Task: estimate the B3LYP-D4/C-PCM with no outer waters result for [Ru(OH)(H2O)5]²⁺(aq) (octahedral, spin multiplicity 2).
Answer: r(Ru-OH) 1.913 Å, min. Ru–water bond length 2.064 Å and maximum Ru–O distance to coordinated water 2.124 Å